Simulation summary

dication [Cd(C2H8N2)(H2O)4]²⁺ in water, octahedral, singlet, ligand bound by 2 amine N; ligand, in any protonation state: ethylenediamine
functional: ωB97M-V/SMD//B3LYP-D4 with 12 explicit outer waters
sum of IAO charges on the outer-shell water molecules: 0.38 e

aqueous [IrCl2(H2O)4]⁺, octahedral, singlet
functional: ωB97M-V/SMD//B3LYP-D4 with 12 explicit outer waters
sum of IAO charges on the outer-shell water molecules: 0.56 e

SiO(H2SiO4)(OH)2²⁻ (aq), tetrahedral, singlet, ligand bound by 1 O, protonated at O ×2; ligand, in any protonation state: silicate
functional: ωB97M-V/SMD//B3LYP-D4 with 12 explicit outer waters
sum of IAO charges on the outer-shell water molecules: -0.51 e

aqueous [Ru(C3H4N2)(H2O)5]²⁺, octahedral, singlet, ligand bound by 1 ring N, protonated at ring N; ligand, in any protonation state: imidazole
functional: ωB97M-V/SMD//B3LYP-D4 with 12 explicit outer waters
sum of IAO charges on the outer-shell water molecules: 0.61 e